crystal & system & functional & remark & result \\
\hline
the reaction Rh(acac)(CO)2* → Rh(acac)(CO)* + CO* on Rh(111) precovered with 15.9 Zn per nm² & 1.57 nm² cell, acac: acetylacetonate & harmonic transition-state theory on rev-vdW-DF2 & this method missed its lab check on clean surfaces' barriers; may be too fast, as any rise to the separated fragments isn't counted & log10 of the forward rate constant in s⁻¹ (200 °C) 5.3; log10 of the forward rate constant in s⁻¹ (300 °C) 6.6; log10 of the forward rate constant in s⁻¹ (400 °C) 7.6; log10 of the reaction probability per collision from the gas (300 °C) -3.8 \\
reaction Hf(CH3O)(MeCp)2(CH3)(NH3)* → Hf(CH3O)(MeCp)2(NH3)* + CH3* on Hf/N-terminated HfN(100) & - & harmonic transition-state theory on r2SCAN+rVV10//rev-vdW-DF2 & the same calculation in rev-vdW-DF2 missed its lab check on barriers & log10 of the forward rate constant in s⁻¹ (200 °C) -0.9; log10 of the forward rate constant in s⁻¹ (300 °C) 1.5; log10 of the forward rate constant in s⁻¹ (400 °C) 3.2; log10 of the backward rate constant in s⁻¹ (300 °C, per site at unit coverages) 5.2 \\